formula & system & method & remark & solute-induced change in the work of separation per solute atom in the Rice-Wang model, lowest-energy site on either fracture surface (negative = embrittling) [eV] \\
\hline
H at the Σ5 (210)[001] symmetric tilt grain boundary in fcc Ir & one solute atom per 0.83 nm² & RPBE & only its sign in r2SCAN was checked against measurements; the fracture surfaces are metastable & -0.85 \\